Calculated properties

V2AgLiCs4O8 (No. 8), +3% axial strain in the [100] direction by DFT-PBEsol -> longest distance from Li to its first shell of neighbours 2.056 Å, mean transverse strain -0.909 %
SnGe (P3m1) by WC -> elastic constant C44 23.54 GPa, Poisson's ratio (Hill average) 0.286, Vickers hardness (empirical estimate) 3.860 GPa, longitudinal speed of sound in a polycrystal 3.971 km/s, transverse speed of sound in a polycrystal 2.173 km/s, elastic Debye temperature 233.9 K
ordered AlP0.5As0.25Sb0.25 (No. 160), in the unit cell of Ga4P2AsSb by DFT-PBE -> mean distance to the nearest neighbour 2.442 Å, mean distance from the Al site to its 4 nearest neighbours 2.493 Å
AgCo (No. 187) by DFT-PBEsol -> magnetic moment 0.8 μB/atom